First-principles data

Cs3Rb2VF9 (space group P-1) | r2SCAN+U | volume 22 Å³/atom
Gd2O3 (space group R-3c) | r²SCAN | elastic constant (C11) 254 GPa | elastic constant (C12) 132 GPa | elastic constant (C13) 90.3 GPa | elastic constant (C33) 158 GPa | elastic constant (C44) 58.8 GPa | elastic constant (C14) 7.1 GPa
CePt4In (space group F-43m, cubic) | r²SCAN | states at the Fermi level 0.81 per eV per atom
TlCuMnS3 (space group P21/m, monoclinic) | r²SCAN | states at Fermi level with spin-orbit coupling 0.32 per eV per atom
C17H17N3O (space group P21, monoclinic) | r2SCAN+rVV10 shifted to the HSE06 gap | onset of direct absorption at 1 per μm 4.50 eV | calculated onset above band gap 0.01 eV | onset of direct absorption at 10 per μm 4.50 eV | direct absorption at 589 nm 0.00 per μm | efficiency of an ideal solar cell 0.5 μm thick by direct absorption 0.0 %
Nb14WPt (space group Cmmm, orthorhombic) | r²SCAN | plasma frequency 5.64 eV | rms Fermi velocity 4.89 ×10⁵ m/s | resistivity times mean free path 8.08 ×10⁻¹⁶ Ω m² | lowest plasma frequency 4.93 eV | highest plasma frequency 6.69 eV | resistivity times mean free path along best axis 5.74 ×10⁻¹⁶ Ω m²
Mg2Ga3 (space group P4/mbm, tetragonal) | r²SCAN | mean Bader charge (Mg) 1.54 e | mean Bader charge (Ga) -1.03 e
CuGe12Si16P3 (space group P1, triclinic) | r²SCAN | volume 21 Å³/atom